Q: What does DFT-HSE06 give for near-interfacial O_i defect in an a-HfO2/a-InGaZn4O7 stack (1.6 Å into the amorphous HfO2 from interface 2, bonded to 1 O at charge +2, bonded to 1 Hf + 1 In + 2 Zn at charge -2) (remark: one site in one model; the defect moves or rebonds away from this site; its depth differs with its charge; this method missed its lab check)?
A: The E(+1/-1) − E_V, with E_V of amorphous InGaZn4O7 is 1.93 eV, the E_c − E(+1/-1), amorphous InGaZn4O7 is 0.55 eV, the E(+1/-1) − E_V, with E_V of amorphous HfO2 is 1.90 eV, the E_c − E(+1/-1), amorphous HfO2 is 3.66 eV, the E(-1/-2) − E_V, with E_V of amorphous InGaZn4O7 is 1.99 eV and the E_c − E(-1/-2), amorphous InGaZn4O7 is 0.49 eV.

Task: estimate the optB88-vdW//rev-vdW-DF2 result for the reaction HI* → H* + I* on Ru(0001) precovered with 6.9 CH3 per nm² (1.02 nm² cell) (remark: not checked against measurements).
Answer: reaction energy with each species adsorbed separately -2.11 eV